Calculated properties

With r2SCAN, we obtain for FeRuIrAl (space group F-43m) an imaginary part of the dielectric constant due to interband transitions at 3 eV of 21 and an imaginary part of the dielectric constant due to interband transitions at 5 eV of 8.0.
With r2SCAN, we obtain for GeV4Se8 (space group I-4m2) a principal component of the electric field gradient at the germanium site of 0.33 ×10²¹ V/m², an EFG asymmetry parameter η at the Ge site of 0.00, a Ge NQCC (absolute value) of 1.58 MHz, a maximum germanium nuclear quadrupole resonance (NQR) frequency of 0.263 MHz, a principal component of the electric field gradient at the vanadium site of -2.84 ×10²¹ V/m² and an EFG asymmetry parameter η at the V site of 0.74.
Calculations on Fe3NiAl4 (space group P4/mmm) with r2SCAN yield a spectral extent of optical hyperbolicity of 0.00 eV and an average interband ε₂ between 800 and 2500 nm of 46.
With r2SCAN, we obtain for LaCu2Ag (space group Cmcm) a spectral extent of optical hyperbolicity of 0.00 eV and an average interband ε₂ between 800 and 2500 nm of 46.
With r2SCAN, we obtain for Fe3Rh (space group P4/mmm) a number of electrons in occupied 3d states per Fe atom of 6.6, a mean energy of the filled iron 3d states measured from the Fermi level of -2.82 eV, a number of electrons in occupied 4d states per Rh atom of 8.4 and a mean energy of the filled rhodium 4d states measured from the Fermi level of -3.24 eV.
With r2SCAN+U, we obtain for CaMn2ZrO6 (space group R3) a bulk modulus of 144 GPa.
Calculations on LaFeCoC2 (space group I-4m2) with r2SCAN yield an absorption cross section per particle volume (C_abs/V) for a small sphere immersed in water, 400 to 700 nm of 18 μm²/μm³ and an absorption cross section per particle volume (C_abs/V) for a small sphere immersed in water, 700 to 1350 nm of 5.5 μm²/μm³.
Calculations on La2Fe2Ge2N (space group C2/m) with r2SCAN yield a ρ × λ (worst axis) of 54.3 ×10⁻¹⁶ Ω m².
Calculations on Ca4RhSb (space group C2/c) with r2SCAN yield a cell volume per atom of 30.3 A^3/atom.
With r2SCAN, we obtain for CaLa4Y (space group P4/mmm) a calculated electronic band gap of 0.00 eV.
Calculations on Y3PtO (space group Cmcm) with r2SCAN yield a formation energy per atom of -1.83 eV per atom.
Calculations on AgCuNiF6 (space group P-1) with r2SCAN+U yield a cell volume per atom of 12.6 A^3/atom.